First-principles data

Compound & Space group & Method & Atomic volume [Å3/atom] \\
\hline
RuCoNi & I4mm, tetragonal & PET-OMat-S (machine-learned potential) & 11.8 \\